First-principles data

1. M-phase (P21/c) ZrO2 (-111) film with 6 layers of metal ions and vacuum on both sides, indium doping in the second cation plane, 2 In in place of Zr plus 1 O vacancy per 44 Å², bare surfaces: PBEsol on r2SCAN+rVV10 geometries (remark: the same calculation in r2SCAN+rVV10 missed its lab check; includes a move of the O vacancy to the surface) segregation energy from the film's middle (negative if favorable) -0.277 eV per In